Calculated properties

cubic CaF<sub>2</sub> (Fm-3m), Nb<sub>Ca</sub> by DD-RSH-CAM => nearest-neighbour Nb–F distance, charge state +3 1.94 Å, Nb displacement from the ideal lattice site, charge state +3 0.00 Å, nearest-neighbour Nb–F distance, charge state +2 2.04 Å, Nb displacement from the ideal lattice site, charge state +2 0.02 Å, nearest-neighbour Nb–F distance, charge state +1 2.19 Å, Nb displacement from the ideal lattice site, charge state +1 0.00 Å